r2SCAN meta-GGA run on Ru (20-21)[1-210] STGB (hcp), pulled along its normal at 0 K with the lateral lattice held, 44-site bicrystal 2.7 Å across at its narrowest with boundaries 13 Å apart, 450 eV cutoff (remark: not checked against measurements; usually a few % past an instability) finished: peak normal stress σ_max in an ab initio tensile test = 36.2 GPa
RPBE run on molybdenum [No. 229], ordered alloy with Hf substituting for 1 of 16 Mo atoms, neutral Mo15Hf cell of symmetry Pm-3m, in tension along [100], other stresses relaxed (remark: not checked against measurements; earlier instabilities weren't tested) finished: ideal tensile strength (first maximum of the true stress) = 25.2 GPa, engineering tensile strain at peak stress = 12.5 %, ideal tensile strength change (σ_alloy − σ_host)/σ_host = -7.9 %
RPBE run on magnesium fluoride [No. 136], rutile-type structure, in tension along [110], other stresses relaxed (remark: the same calculation in r2SCAN missed its lab check; in r2SCAN an instability sets in before the peak) finished: ideal tensile strength (first maximum of the true stress) = 9.66 GPa
HSE06 on r2SCAN geometries run on boron arsenide [No. 216], under a constant hydrostatic pressure of 4 GPa, in tension along [111], other stresses relaxed, stress and strain counted from the hydrostatic state (remark: not checked against measurements) finished: estimated ideal tensile strength σ_ideal at the r2SCAN peak-stress strain = 35.2 GPa